First-principles data

Crystal; Case; Method; Remark; net Mo loading per cycle at T = 100 °C [atoms/nm²]
plasma-free ALD of Mo metal on Mo(110) with Mo(C6H6)2 and cyclohexa-1,3-diene; doses: 10 Pa for 2 s then 100 Pa for 10 s, with 5 s purges, chd: 1,3-cyclohexadiene; a mean-field microkinetic model on rev-vdW-DF2 (worse than guessing on published processes); "this model missed its lab check; the model has no sink for the precursor's carbon, so any that stays limits growth; no growth of Mo, with solid Mo2C favoured; that may be false, as this functional puts deposition too far uphill; the lack of growth may be false, as a ligand can't leave in the model"; 0.020